Compound & Space group & Theory & Result \\
\hline
SrCa$_{4}$La & P4/mmm, No. 123 & r2SCAN meta-GGA & unscreened plasma energy of the conduction electrons 2.36 eV; lowest principal unscreened plasma frequency 1.54 eV; lowest plasmon energy 4.24 eV; width of the transparent window on the high-energy side of the plasmon 0.00 eV; plasmonic figure of merit −ε′/ε″ at 633 nm 1.2; percentage of solar radiation absorbed by an opaque slab 33 % \\
LiNiScF6 & P42nm & r²SCAN+U & ⟨V$_{Bader}$⟩(Li) 3.0 Å3; ⟨V$_{Bader}$⟩(Ni) 8.8 Å3; ⟨V$_{Bader}$⟩(Sc) 8.1 Å3; ⟨V$_{Bader}$⟩(F) 13.8 Å3 \\